PBEsol run on ordered Rb0.5Li0.5Ta0.5Nb0.5O3 [#160] finished: calculated minimum vertical band gap = 2.592 eV